Simulation summary

Within r²SCAN with spin–orbit coupling, triclinic C18H15NO4 in P-1 is found to have a valence spin splitting of 0.00 meV, a valence spin splitting coefficient α of 0.00 eV Å, a conduction spin splitting of 0.00 meV and a conduction spin splitting coefficient α of 0.00 eV Å.

CsOH·2H2O in Pca21 was studied in r²SCAN with spin–orbit coupling, where its valence spin splitting equals 2 meV and its conduction spin splitting equals 0.00 meV.

tetragonal LaRbF4 in P4/mmm was studied in r²SCAN with spin–orbit coupling, where its valence spin splitting equals 0.00 meV, its valence spin splitting coefficient α equals 0.00 eV Å, its conduction spin splitting equals 0.00 meV and its conduction spin splitting coefficient α equals 0.00 eV Å.

Within r²SCAN with spin–orbit coupling, orthorhombic C7H6NNaO3S2 in P212121 is found to have a valence spin splitting of 0.00 meV and a conduction spin splitting of 0.00 meV.